Simulation summary

transition-state theory on RPBE with r²SCAN+rVV10's prefactor gives the Mo monomer on Cu(100) with a quarter of the first-layer atoms replaced by Au (remark: not checked against measurements; the adatom is metastable, as it's lower once it enters or rearranges the surface; the added element's arrangement is assumed; the prefactor is assumed, and may be tenfold off) a Γ<sub>ex</sub> per path for adatom exchange with a surface atom at 25 °C of 460000 s⁻¹, a Γ<sub>ex</sub> per path for adatom exchange with a surface atom at 100 °C of 1.2e+07 s⁻¹, a Γ<sub>ex</sub> per path for adatom exchange with a surface atom at 250 °C of 4.9e+08 s⁻¹ and a Γ<sub>ex</sub> per path for adatom exchange with a surface atom at 400 °C of 3.8e+09 s⁻¹.